hydroxylated α-cristobalite SiO2(101) (single silanols, 4.9 OH/nm²), C atom (in C2H3Cl2HfO2; bonded to 3 H and C) of the adsorbed product of the step O-HfCl3* + AcOH → O-HfCl2(OAc)* + HCl (earlier: HfCl4 binds at O-H and loses Cl as HCl), at a coverage of 0.61/nm²
functional: PBEsol ΔSCF on r2SCAN+rVV10 geometries
remark: its lab check passed, but had no case like this; the product may have lower forms
core-level C 1s binding energy (from the vacuum level of the adsorbate-free surface, calibrated to one measured line): 291.25 eV

clean NiSi(010) (Pnma setting, b the shortest axis), C atom (bonded to 3 H and C; one of 2 alike) of intact adsorbed ZnEt2, at a coverage of 0.44/nm²
functional: PBEsol ΔSCF on r2SCAN+rVV10 geometries
remark: its lab check passed, but had no case like this; the thin slab distorts; the surface is metastable, as it has a lower form; at best metastable, as a reacted form is lower
core-level C 1s binding energy (from the Fermi level, calibrated to one measured line): 284.08 eV

hydroxylated (-111) face of monoclinic-phase ZrO2 bearing 4.5 bridging OH groups per square nanometer, C atom (bonded to 3 H and C; one of 3 alike) of intact adsorbed tBuCOOH, at a coverage of 0.75/nm²
functional: HSE06 ΔSCF on r2SCAN+rVV10 geometries
remark: its lab check passed, but had no case like this; at best metastable, as a reacted form is lower
core-level C 1s binding energy (from the vacuum level of the adsorbate-free surface, calibrated to one measured line): 290.22 eV

adsorbate-free W (110) facet, C atom (in C2H5N; bonded to 3 H and N) of the adsorbed product of the step NMe2* → MeN=CH2* + H* (earlier: NMe2 is adsorbed alone), at a coverage of 0.88/nm²
functional: RPBE ΔSCF on r2SCAN+rVV10 geometries
remark: its lab check passed, but had no case like this; the product may have lower forms
core-level C 1s binding energy (from the Fermi level, calibrated to one measured line): 285.44 eV

bare Ru(0001), C atom (bonded to H, 2 C and Hf; one of 5 alike) of intact adsorbed HfCp2Cl2, coverage 0.99 per nm²
functional: RPBE ΔSCF on r2SCAN+rVV10 geometries
remark: its lab check passed, but had no case like this; partly dissociated, with a bond stretched by over 18%
core-level C 1s binding energy (from the Fermi level, calibrated to one measured line): 284.42 eV

α-Al2O3 with a hydroxylated (1-102) facet carrying terminal OH at 4.1 nm⁻² and bridged OH at 4.1 nm⁻², C atom (in C5H7O2; bonded to H and 2 C) of reacted acetylacetone (enol) (split into C5H7O2 (on Al) and H (on O)), at a coverage of 0.82/nm²
functional: HSE06 ΔSCF on r2SCAN+rVV10 geometries
remark: other products may be lower
core-level C 1s binding energy (from the vacuum level of the adsorbate-free surface, calibrated to one measured line): 289.60 eV

amorphous Si2N2O with 1.7 NH2, 3.4 OH and 3.4 NH per nm², C atom (in CF2; bonded to 2 F, and to N and Si of the surface) of reacted CF2 (inserted into a surface Si-N bond), coverage 0.85 per nm²
functional: r2SCAN ΔSCF on r2SCAN+rVV10 geometries
remark: its lab check passed, but had no case like this; one small patch, and a learned potential made the glass; the surface is metastable, as it has a lower form; other products may be lower
core-level C 1s binding energy (from the vacuum level of the adsorbate-free surface, calibrated to one measured line): 293.98 eV

bare (010) β-Ga2O3, C atom (bonded to 3 H and C) of intact adsorbed acetic acid, at a coverage of 0.73/nm²
functional: HSE06 ΔSCF on r2SCAN+rVV10 geometries
remark: its lab check passed, but had no case like this; the surface is metastable, as it has a lower form; at best metastable, as a reacted form is lower; a bond of the surface opens
core-level C 1s binding energy (from the vacuum level of the adsorbate-free surface, calibrated to one measured line): 290.25 eV